{"formula": "TiF4 adsorbed on bare Ru(0001)", "case": "coverage 0.99 per nm², intact", "xc": "rev-vdW-DF2", "shortest adsorbate–surface Ti–Ru distance [angstrom]": 2.49}